According to r2SCAN+rVV10, ZnGeN2(010) [Pna2_1] with a KF(100) [Fm-3m] overlayer has an ideal work of separation of 0.869 J/m², a shortest interfacial contact distance of 1.97 Å and an interface dipole of -3.62 eV.
At the r2SCAN+rVV10 level, MgO(100) [Fm-3m] with a VN(100) [Fm-3m] overlayer (remark: this method failed a lab check: work of separation) shows an ideal work of separation of 2.50 J/m².
According to r2SCAN+rVV10, Fm-3m Pt(110) on I41/a SrMoO4(001), fit 2 (remark: this method failed a lab check: work of separation) has an ideal work of separation of 0.993 J/m².
At the r2SCAN+rVV10 level, Cmcm Zr3AlN(001) on P63mc AlN(10-10) (remark: this method failed a lab check: work of separation) shows an ideal work of separation of 2.33 J/m².
According to r2SCAN+rVV10, KZnF3(100) [Pm-3m] with a SrF2(111) [Fm-3m] overlayer, lattice match 4 has an ideal work of separation of 0.509 J/m², a shortest interfacial contact distance of 2.09 Å and an interface dipole of -0.762 eV.
At the r2SCAN+rVV10 level, BiVO4(010) [C2/c] with a CaMoO4(001) [I4_1/a] overlayer shows an ideal work of separation of 1.32 J/m², a shortest interfacial contact distance of 2.46 Å and an interface dipole of -0.591 eV.
At the r2SCAN+rVV10 level, AlInN2(100) [Pmc2_1] [wurtzite (11-20)] with a SiS2(010) [Ibam] overlayer shows an ideal work of separation of 0.534 J/m², a shortest interfacial contact distance of 2.62 Å and an interface dipole of -1.24 eV.
According to r2SCAN+rVV10, a W(110)/Ga-terminated 211 MAX-type Ti2GaC(0001) stack has an ideal work of separation of 4.72 J/m², an adhesion energy W_ad (capped at twice the metal's surface energy) of 4.72 J/m², a contact angle of 78.0 deg and an interfacial distance of 2.12 Å.
At the r2SCAN+rVV10 level, Bi4Si3O12(100) [I-43d] with a LiCl(100) [Fm-3m] overlayer shows an ideal work of separation of 0.519 J/m², a shortest interfacial contact distance of 1.85 Å and an interface dipole of 0.0752 eV.
At the r2SCAN+rVV10 level, ZrGeTe4(010) [Cmc2_1] with a CsCl(110) [Pm-3m] overlayer shows an ideal work of separation of 0.187 J/m², a shortest interfacial contact distance of 3.41 Å and an interface dipole of -0.390 eV.
According to r2SCAN+rVV10, CdBr2(0001) [P6_3mc] with a ZrTe2(0001) [P-3m1] overlayer (remark: this method failed a lab check: work of separation) has an ideal work of separation of 0.255 J/m².
At the r2SCAN+rVV10 level, AlGa3N4(010) [Cm] [wurtzite (11-20)] with a MgSiN2(010) [Pna2_1] overlayer shows an ideal work of separation of 4.29 J/m², a shortest interfacial contact distance of 1.78 Å and an interface dipole of -0.719 eV.